Computed values

Ga$_2$SiO$_5$ in Cmcm was studied in r2SCAN, where its onset of strong absorption (10 per μm) equals 5.455 eV, its reflectance at 589 nm equals 8.861 %, its refractive index at 589 nm equals 1.848, its extinction coefficient at 589 nm equals 0.000, its refractive index at 193 nm equals 2.136 and its extinction coefficient at 193 nm equals 0.291.

Within PBEsol, W3As4 in I4/mmm (on the lattice of W3Si4) is found to have a density of states within about 0.2 eV of the Fermi level of 0.476 states/eV per atom.

AlGeS$_3$ in P$\bar{3}$1m was studied in r2SCAN+D3(BJ), where its bulk modulus equals 41 GPa.

WPt2Co in Cmcm was studied in HSE06, where its net moment equals 0.71 μB/atom.

Mg$_5$Ag$_6$Ga intermetallic in Immm was studied in HISS, where its density of states within about 0.4 eV of the Fermi level equals 0.230 states/eV per atom.

Within vdW-DF2, SrPdBi2O6 in R3 (remark: doubtful: the cell is unstable against strain in DFT) is found to have a shear modulus (Hill average) of 17.22 GPa, a Young's modulus (Hill average) of 48.56 GPa, an elastic constant C11 of 130.2 GPa, an elastic constant C12 of 108.2 GPa, an elastic constant C13 of 66.92 GPa and an elastic constant C33 of 99.27 GPa.

TiSeS$_4$ in P2/m (fixed ZrSeS$_4$ cell) was studied in PET-OMAD-S+D3(BJ) (machine-learned potential), where its bulk modulus equals 21 GPa.

C$_{34}$H$_{42}$N$_6$NiS$_4$ in P$\bar{1}$ (pressure: 3 GPa) was studied in rVV10 (remark: doubtful: the cell isn't fully relaxed), where its lowest optical phonon at the zone centre (negative if imaginary) equals 28.88 cm⁻¹.